Computed values

calcite-type ScBO3 (space group R-3c) by G0W0@r2SCAN, with spin-orbit coupling where it matters, averaged at 300 K, over all directions => ⟨m_h*⟩ (G₀W₀) 2.98 m0
AgIn2AsTe2 (space group I-4m2) by G0W0@r2SCAN, with spin-orbit coupling where it matters, averaged at 300 K, over all directions => ⟨m_h*⟩ (G₀W₀) 0.382 m0
YTa3O9 (space group P21/m), start: r²SCAN, carriers: holes by G0W0@r2SCAN, with spin-orbit coupling where it matters, averaged at 300 K, over all directions => ⟨m_h*⟩ (G₀W₀) 1.78 m0
orthorhombic Sr2Si by G0W0@r2SCAN, with spin-orbit coupling where it matters, averaged at 300 K, over all directions => ⟨m_h*⟩ (G₀W₀) 0.697 m0
Ti3SnO8 (space group P2) by G0W0@r2SCAN, with spin-orbit coupling where it matters, averaged at 300 K, over all directions => ⟨m_h*⟩ (G₀W₀) 2.70 m0
In3GaP4 (space group P-43m) by G0W0@r2SCAN, with spin-orbit coupling where it matters, averaged at 300 K, over all directions => ⟨m_h*⟩ (G₀W₀) 0.569 m0
Mg2Sn3O8 (space group P4332) by G0W0@r2SCAN, with spin-orbit coupling where it matters, averaged at 300 K, over all directions => ⟨m_h*⟩ (G₀W₀) 10.27 m0
Sr3Ga3TaSi2O14 (space group P321) by G0W0@r2SCAN, with spin-orbit coupling where it matters, averaged at 300 K, over all directions => ⟨m_h*⟩ (G₀W₀) 2.79 m0
ordered SrZr0.75Ti0.25O3 (space group P4/mmm) by G0W0@r2SCAN, with spin-orbit coupling where it matters, averaged at 300 K, over all directions => ⟨m_h*⟩ (G₀W₀) 2.78 m0
Bi2WO6 (space group Aea2) by G0W0@r2SCAN, with spin-orbit coupling where it matters, averaged at 300 K, over all directions => ⟨m_h*⟩ (G₀W₀) 3.41 m0
Sr3Ga3SbSi2O14 (space group P321) by G0W0@r2SCAN, with spin-orbit coupling where it matters, averaged at 300 K, over all directions => ⟨m_h*⟩ (G₀W₀) 8.43 m0
wurtzite BeTe by G0W0@r2SCAN, with spin-orbit coupling where it matters, averaged at 300 K, over all directions => ⟨m_h*⟩ (G₀W₀) 0.364 m0
AlAsO4 (space group P3121) by G0W0@r2SCAN, with spin-orbit coupling where it matters, averaged at 300 K, over all directions => ⟨m_h*⟩ (G₀W₀) 8.57 m0
Pb2SeS (space group R-3m) by G0W0@r2SCAN, with spin-orbit coupling where it matters, averaged at 300 K, over all directions => ⟨m_h*⟩ (G₀W₀) 0.099 m0
ordered In0.75Al0.25As (space group P-43m) by G0W0@r2SCAN, with spin-orbit coupling where it matters, averaged at 300 K, over all directions => ⟨m_h*⟩ (G₀W₀) 0.563 m0